Simulation summary

wurtzite BeO (P63mc), start: r²SCAN, carriers: holes
functional: G₀W₀@r2SCAN
minimum directional hole effective mass (G₀W₀): 0.82 m_e
G0W0 hole effective mass along the heaviest direction: 2.79 m_e
assured m*_DOS,h (G₀W₀): 1.86 m_e
N_v*K* (holes, G_0W_0): 1.3
assured hole Fermi-surface complexity factor N_v*K* at the G₀W₀ level: 1.3

Zn2Si2SbAs3 (C2), start: r²SCAN, carriers: holes
functional: G₀W₀@r2SCAN
minimum directional hole effective mass (G₀W₀): 0.26 m_e
G0W0 hole effective mass along the heaviest direction: 0.46 m_e
assured m*_DOS,h (G₀W₀): 0.33 m_e
N_v*K* (holes, G_0W_0): 0.9
assured hole Fermi-surface complexity factor N_v*K* at the G₀W₀ level: 0.9